{"compound": "rock-salt BN", "method": "hybrid DFT (HSE06)", "calculated bandgap [eV]": 2.19, "experimental value": "BN (phase not stated): band gap = 6.4 eV (300 K, indirect)"}
{"compound": "scheelite-type ZrGeO₄", "method": "hybrid DFT (HSE06)", "calculated bandgap [eV]": 5.75}